transition-state theory on rev-vdW-DF2//r2SCAN+rVV10 predicts that MoO2Br2 adsorbed on a full inhibitor layer of aniline (bound by aniline → C6H6N* + ½ H2; 2.7 per nm²), less one molecule per cell, on bare W(110) (1.48 nm² cell) (remark: not checked against measurements; with estimated vibrations) has a molecular desorption activation energy from the local Arrhenius slope at 400 °C of 5.20 eV, a common logarithm of k$_{des}$ in s⁻¹ for the molecularly adsorbed species leaving intact at 250 °C of -31.0, a common logarithm of k$_{des}$ in s⁻¹ for the molecularly adsorbed species leaving intact at 400 °C of -19.8 and a common logarithm of k$_{des}$ in s⁻¹ for the molecularly adsorbed species leaving intact at 550 °C of -12.7.

transition-state theory on HSE06-D3(BJ)//r2SCAN+rVV10 gives HfCl4 adsorbed on a full inhibitor layer of acetylacetone (enol) (bound by Hacac + OH* → C5H7O2* + H2O; 3.3 per nm²) on amorphous HfO2 with 6.7 OH per nm² (1.19 nm² cell) (remark: not checked against measurements; one patch of a glass that a learned potential made; the adsorbed precursor has a lower state, perhaps behind a barrier; with estimated vibrations) a molecular desorption activation energy from the local Arrhenius slope at 250 °C of 0.74 eV, a common logarithm of k$_{des}$ in s⁻¹ for the molecularly adsorbed species leaving intact at 150 °C of 9.4, a common logarithm of k$_{des}$ in s⁻¹ for the molecularly adsorbed species leaving intact at 250 °C of 11.1 and a common logarithm of k$_{des}$ in s⁻¹ for the molecularly adsorbed species leaving intact at 350 °C of 12.2.

transition-state theory on optB88-vdW//r2SCAN+rVV10 predicts that bis(cyclopentadienyl)ruthenium adsorbed on low-cristobalite SiO$_{2}$(101) carrying 4.9 surface-bound NH$_{2}$ species per nm² (1.63 nm² cell) (remark: not checked against measurements; the slab has a lower form; the surface is metastable, as it has a lower form) has a molecular desorption activation energy from the local Arrhenius slope at 250 °C of 0.80 eV, a common logarithm of k$_{des}$ in s⁻¹ for the molecularly adsorbed species leaving intact at 150 °C of 6.8, a common logarithm of k$_{des}$ in s⁻¹ for the molecularly adsorbed species leaving intact at 250 °C of 8.7, a common logarithm of k$_{des}$ in s⁻¹ for the molecularly adsorbed species leaving intact at 350 °C of 9.9 and a common logarithm of k$_{des}$ in s⁻¹ for the molecularly adsorbed species leaving intact at 450 °C of 10.8.

transition-state theory on r2SCAN+rVV10 gives MoCl5 adsorbed on a full inhibitor layer of phenylphosphonic acid (bound by PhPO3H2 + OH* → PC6H6O3* + H2O; 3.6 per nm²) on amorphous Al$_{2}$O$_{3}$ surface with an OH density of 7.2 nm⁻² (1.11 nm² cell) (remark: not checked against measurements; one patch of a glass that a learned potential made; the slab has a lower form; with estimated vibrations) a molecular desorption activation energy from the local Arrhenius slope at 400 °C of 0.81 eV, a log10 of the attempt frequency for molecular desorption in s⁻¹ at 400 °C of 16.5, a common logarithm of k$_{des}$ in s⁻¹ for the molecularly adsorbed species leaving intact at 250 °C of 8.7, a common logarithm of k$_{des}$ in s⁻¹ for the molecularly adsorbed species leaving intact at 400 °C of 10.5 and a common logarithm of k$_{des}$ in s⁻¹ for the molecularly adsorbed species leaving intact at 550 °C of 11.6.

transition-state theory on r2SCAN+rVV10 gives MoF6 adsorbed on a full inhibitor layer of acetylacetone (enol) (bound by Hacac → C5H7O2* + ½ H2; 3.3 per nm²) on clean Mo(110) (1.54 nm² cell) (remark: not checked against measurements; each molecule is taken to wait as the bound ion; the adsorbed precursor is ionized, so this holds only at about one per cell; with estimated vibrations) a molecular desorption activation energy from the local Arrhenius slope at 400 °C of 1.54 eV, a log10 of the attempt frequency for molecular desorption in s⁻¹ at 400 °C of 15.3, a common logarithm of k$_{des}$ in s⁻¹ for the molecularly adsorbed species leaving intact at 250 °C of 0.4, a common logarithm of k$_{des}$ in s⁻¹ for the molecularly adsorbed species leaving intact at 400 °C of 3.8 and a common logarithm of k$_{des}$ in s⁻¹ for the molecularly adsorbed species leaving intact at 550 °C of 5.9.

transition-state theory on optB88-vdW//r2SCAN+rVV10 gives (cyclopentadienyl)tris(dimethylamido)hafnium adsorbed on ruthenium (0001) surface with an ordered (2×2) oxygen adlayer in hcp hollows at 1/4 monolayer coverage (1.01 nm² cell) (remark: not checked against measurements; crowded by its periodic images; the adsorbed molecule has a nearly broken bond) a molecular desorption activation energy from the local Arrhenius slope at 250 °C of 2.03 eV, a common logarithm of k$_{des}$ in s⁻¹ for the molecularly adsorbed species leaving intact at 150 °C of -0.4, a common logarithm of k$_{des}$ in s⁻¹ for the molecularly adsorbed species leaving intact at 250 °C of 4.2, a common logarithm of k$_{des}$ in s⁻¹ for the molecularly adsorbed species leaving intact at 350 °C of 7.4 and a common logarithm of k$_{des}$ in s⁻¹ for the molecularly adsorbed species leaving intact at 450 °C of 9.6.

transition-state theory on rev-vdW-DF2//r2SCAN+rVV10 predicts that WCl5 adsorbed on TiN(111) with a full monolayer of O at the next-layer N lattice sites and 1/3 ML H bonded to O (0.93 nm² cell) (remark: not checked against measurements; crowded by its periodic images; includes a surface proton's move; the adsorbed molecule is an ion) has a molecular desorption activation energy from the local Arrhenius slope at 250 °C of 1.20 eV, a common logarithm of k$_{des}$ in s⁻¹ for the molecularly adsorbed species leaving intact at 150 °C of 4.2, a common logarithm of k$_{des}$ in s⁻¹ for the molecularly adsorbed species leaving intact at 250 °C of 7.0, a common logarithm of k$_{des}$ in s⁻¹ for the molecularly adsorbed species leaving intact at 350 °C of 8.8 and a common logarithm of k$_{des}$ in s⁻¹ for the molecularly adsorbed species leaving intact at 450 °C of 10.2.

transition-state theory on r2SCAN+rVV10 gives Si(NCO)4 adsorbed on bare Cu(111) (0.88 nm² cell) a molecular desorption activation energy from the local Arrhenius slope at 250 °C of 0.70 eV, a log10 of the attempt frequency for molecular desorption in s⁻¹ at 250 °C of 17.4, a common logarithm of k$_{des}$ in s⁻¹ for the molecularly adsorbed species leaving intact at 150 °C of 9.0, a common logarithm of k$_{des}$ in s⁻¹ for the molecularly adsorbed species leaving intact at 250 °C of 10.7, a common logarithm of k$_{des}$ in s⁻¹ for the molecularly adsorbed species leaving intact at 350 °C of 11.7 and a common logarithm of k$_{des}$ in s⁻¹ for the molecularly adsorbed species leaving intact at 450 °C of 12.5.